Q: What does HISS give for substitutional hafnium on the silicon site in the vicinity of the polar-face 4H-SiC/SiO₂ interface (2.5 Å into the amorphous SiO2 from interface 2, the C face, (000-1), of 4H-SiC against SiO2, at a site bonded to 1 C + 3 O) (remark: one site in one model; includes a wider rearrangement of the stack; its rebonding leaves an atom further out short of a bond; the same calculation in HSE06 missed its lab check)?
A: The spacing of the (q/q−1) and (q+1/q) charge transition levels, U_eff = ε(q/q−1) − ε(q+1/q), at q = +1 is 2.07 eV, the spacing of the (q/q−1) and (q+1/q) charge transition levels, U_eff = ε(q/q−1) − ε(q+1/q), at q = 0 is -0.58 eV and the spacing of the (q/q−1) and (q+1/q) charge transition levels, U_eff = ε(q/q−1) − ε(q+1/q), at q = -1 is 1.54 eV.